Computed values

1. cubic perovskite RbMnF3: PBEsol (remark: not the ground state) mass density 4.352 g/cm³, mean nearest-neighbor separation 2.287 Å, unit-cell parameter a 4.223 Å, mean interatomic distance between rubidium and its 12 nearest neighbouring atoms 2.986 Å [experimental value: density 4.32 g/cm³ (perovskite), a = 4.24 Å (cubic perovskite, 300 K, X-ray diffraction)]
2. MnFe2PdNi2 [#123]: HSE06 net spin moment 2.1 Bohr magnetons per atom
3. Sc2NS [#194]: PET-MAD-S 1.6 (machine-learned potential) single-crystal elastic constant C44 116.7 GPa, Hill-averaged Poisson ratio 0.177, longitudinal wave velocity of the polycrystalline aggregate 8.518 km/s, polycrystalline transverse sound velocity 5.338 km/s, Debye temperature ΘD from the average sound velocity 722.2 K
4. KOsOCl4 [#2]: r2SCAN+D3(BJ) unit-cell parameter a 3.706 Å, b lattice parameter 6.342 Å, c lattice constant 7.224 Å, mass density 4.170 g/cm³, mean nearest-neighbor separation 2.316 Å, mean interatomic distance between osmium and its 2 nearest neighbouring atoms 1.853 Å
5. NbVMo2 [#225]: OFR2 electronic DOS in a window of about ±0.2 eV centered on the Fermi energy 0.684 states/eV per atom, mean Fermi velocity ⟨vF⟩ 6.562 10⁵ m/s
6. TaW5 [#12]: LDA calculated band gap 0.0 eV
7. YTa2N4 [#63], neutral interstitial carbon (C_i), supercell of 42 atoms: HSE06 electronic DOS in a window of about ±0.4 eV centered on the Fermi energy 0.009 states/eV per atom
8. RbNaCdTeSe [Ama2]: HSE06 (remark: doubtful: it includes the strain energy of another functional's geometry) mixing enthalpy with respect to P2/m RbNaCdTe2 and P2/m RbNaCdSe2 1.821 meV/atom
9. Ti6AlAs2 [#189]: MACE-MPA-0 (machine-learned potential) single-crystal elastic constant C44 90.69 GPa, Hill-averaged Poisson ratio 0.321
10. Ni6ZnAl8 [#148]: r²SCAN unit-cell parameter a 6.937 Å, c lattice constant 14.60 Å
11. CaAuGa [Imm2], (100) surface, 4.5 Å film: r²SCAN workfunction 3.5 eV
12. Zr4CSb2As, slab model of the (11-20) surface, thickness ≈ 7 Å, Sn substituted for the outermost Sb: PBEsol electronic DOS in a window of about ±0.2 eV centered on the Fermi energy 0.812 states/eV per atom
13. (101)-oriented CaLa4Y surface [#123], 10.7 Å thick: r²SCAN E_surf 0.8 J/m^2
14. InSb3SeSTe4 [#6]: r2SCAN+rVV10 calculated band gap 0.4 eV
15. (11-20)-oriented La2CoCuO6 surface [#148], 10.9 Å thick: r2SCAN+rVV10 (remark: doubtful) ionisation energy 5.6 eV
16. YCu11Zn [#2], neutral interstitial boron (B_i), 26 atoms per supercell, pure elements as reference: SOGGA (remark: doubtful: it includes the strain energy of another functional's geometry) ΔEf 1.1 eV